At the RPBE//rev-vdW-DF2 level, NH2 adsorbed on Mo(111) (supercell area of 1.2 nm²) shows a ΔEf per adsorbate at 13.3 nm^-2 vs. NH3(g) and H2(g), mean of -0.13 eV and a ΔEf per adsorbate at 17.5 nm^-2 vs. NH3(g) and H2(g), mean of 0.25 eV.
At the RPBE//rev-vdW-DF2 level, an adlayer of atomic H on Al-terminated Al3Ta(110) (1.4 nm² cell) (remark: not checked against measurements; lies above a mixture of thinner and denser layers in rev-vdW-DF2) shows an average formation energy per adsorbate at a coverage of 4.3 nm⁻², relative to gas-phase H2 of 0.00 eV.
According to optB88-vdW//rev-vdW-DF2, an atomic fluorine overlayer on the Si/Ti-terminated (131) surface of C54-phase TiSi2 (a < b < c setting) (supercell area of 1.11 nm²) (remark: not checked against measurements; the surface itself rearranges; lies above a mixture of thinner and denser layers in rev-vdW-DF2) has an average formation energy per adsorbate at a coverage of 14.5 nm⁻², relative to gas-phase F2 of -3.84 eV.
At the rev-vdW-DF2 level, adsorbed CN on the Si-terminated (112) surface of tetragonal MoSi2 (supercell area of 1.24 nm²) (remark: not checked against measurements; the surface itself rearranges; may be far too high, as forms that rebuild the surface were set aside) shows an average formation energy per adsorbate at a coverage of 11.3 nm⁻², relative to gas-phase CH4, NH3 and H2 of 2.81 eV.
At the r2SCAN+rVV10//rev-vdW-DF2 level, NH2 adsorbed on Ir(111) (supercell area of 1.03 nm²) shows a ΔEf per adsorbate at 1.0 nm^-2 vs. NH3(g) and H2(g), mean of -0.61 eV, a ΔEf per adsorbate at 3.9 nm^-2 vs. NH3(g) and H2(g), mean of -0.46 eV, a ΔEf per adsorbate at 5.8 nm^-2 vs. NH3(g) and H2(g), mean of -0.37 eV, a ΔEf per adsorbate at 7.8 nm^-2 vs. NH3(g) and H2(g), mean of -0.31 eV, a ΔEf per adsorbate at 9.7 nm^-2 vs. NH3(g) and H2(g), mean of -0.19 eV and a ΔEf per adsorbate at 11.6 nm^-2 vs. NH3(g) and H2(g), mean of -0.15 eV.
At the RPBE//rev-vdW-DF2 level, a layer of adsorbed I atoms on Si-terminated ZrSi2(021) (c < a < b setting) (supercell area of 0.92 nm²) (remark: not checked against measurements) shows an average formation energy per adsorbate at a coverage of 1.1 nm⁻², relative to gas-phase I2 of -1.42 eV, an average formation energy per adsorbate at a coverage of 2.2 nm⁻², relative to gas-phase I2 of -1.37 eV, an average formation energy per adsorbate at a coverage of 3.3 nm⁻², relative to gas-phase I2 of -1.22 eV, an average formation energy per adsorbate at a coverage of 4.4 nm⁻², relative to gas-phase I2 of -1.12 eV, an average formation energy per adsorbate at a coverage of 5.5 nm⁻², relative to gas-phase I2 of -1.04 eV and an average formation energy per adsorbate at a coverage of 6.6 nm⁻², relative to gas-phase I2 of -0.92 eV.
At the r2SCAN+rVV10//rev-vdW-DF2 level, I adlayer on the Al-terminated θ-CuAl2(001) surface (supercell area of 1.46 nm²) (remark: not checked against measurements) shows an average formation energy per adsorbate at a coverage of 0.7 nm⁻², relative to gas-phase I2 of -1.77 eV, an average formation energy per adsorbate at a coverage of 1.4 nm⁻², relative to gas-phase I2 of -1.88 eV, an average formation energy per adsorbate at a coverage of 2.7 nm⁻², relative to gas-phase I2 of -1.87 eV, an average formation energy per adsorbate at a coverage of 4.1 nm⁻², relative to gas-phase I2 of -1.87 eV, an average formation energy per adsorbate at a coverage of 4.8 nm⁻², relative to gas-phase I2 of -1.86 eV and an average formation energy per adsorbate at a coverage of 5.5 nm⁻², relative to gas-phase I2 of -1.83 eV.
According to rev-vdW-DF2, a layer of CH3O adsorbed on the nickel/silicon-terminated (010) face of NiSi (indexed with b < a < c) (supercell area of 1.16 nm²) (remark: not checked against measurements; the surface itself rearranges; may be far too high, as forms that rebuild the surface were set aside) has an average formation energy per adsorbate at a coverage of 10.4 nm⁻², relative to gas-phase CH4, H2O and H2 of 0.43 eV.